Calculated properties

formula, case, method, remark, QTAIM charge of Hf at the equilibrium position [e], volume enclosed by the zero-flux surfaces around Hf at its equilibrium site [Å³], m_Hf at the local minimum [μB], "shortest Hf–X distance (X = any atom), relaxed geometry [Å]"
amorphous Ru37Ta37N26 with one added Hf atom, "initial guess: largest voids, structure relaxed, mean across sites", r²SCAN, a learned potential made the glass, 1.96, 11.4, 0, 2.08